DFT results

compound	space group	system	functional	remark	⁹³Nb isotropic hyperfine coupling constant [MHz]
baddeleyite (ZrO$_2$)	-	complex of a Nb dopant on a Zr site and a F dopant on an O site, charge +1, spin 1/2, on the O site with 3 Zr at a mean 2.09 Å, about C1 symmetry, nucleus: Nb with 6 O at 1.99 to 2.22 Å and 1 F at 2.23 Å, part of the defect and with the most spin	r²SCAN on HSE06 geometries	transition-metal guests' couplings missed their lab check; much of the isotropic part may be the PAW potential's error; the PAW potential put a test molecule's isotropic part far off; the orbital term is left out, and may be large; in a test radical the isotropic part was over 25% off the all-electron value	-294
α-Al2O3	R-3c	Nb on Al's site, charge -1, spin 3/2, about C3 symmetry, nucleus: Nb with 6 O at 2.11 to 2.16 Å, part of the defect and with the most spin	PBEsol on HSE06 geometries	transition-metal guests' couplings missed their lab check; much of the isotropic part may be the PAW potential's error; the PAW potential put a test molecule's isotropic part far off; the orbital term is left out, and may be large	-149